{"formula": "tetragonal Y2Pd3AuAl4", "sg": "P-4m2, tetragonal", "xc": "r2SCAN", "unscreened plasma energy of free electrons [eV]": 5.29, "least unscreened plasma energy over polarisations [eV]": 4.50, "lowest plasmon [eV]": 12.70, "plasmonic quality −ε1/ε2 at 633 nm": 1.2, "sunlight absorbed by an opaque piece [%]": 31, "daylight through a 10 nm film [%]": 46}
{"formula": "cubic IrSi2", "sg": "Fm-3m, cubic", "xc": "r2SCAN", "remark": "metallic, and in good metals electrons carry most of the heat", "electronic thermal conductivity by Wiedemann Franz at 300 K [W/(m K)]": 44, "bulk over shear modulus": 7.07, "longitudinal sound speed [km/s]": 5.15, "transverse sound speed [km/s]": 1.78, "mean sound speed [km/s]": 2.02, "Debye temperature [K]": 242, "minimum lattice thermal conductivity [W/(m K)]": 0.79}